Computed values

When Al2TeO6 [P-31m, trigonal] (ion: O, by: vacancy, directions: 1) is calculated with a search for hops corrected in HSE06 (with a learned potential, which alone relaxed some or all structures) (remark: here with no correction for the supercell's size), the migration barrier for O by vacancies along the easiest path, by HSE06 is 2.06 eV.